According to TM, Ta3Nb5N6 in Amm2 (remark: doubtful: it includes the strain energy of another functional's geometry) has an energy relative to the composition-weighted average of Nb4N3 and Ta4N3 in their I4/mmm forms of 0.772 meV per atom.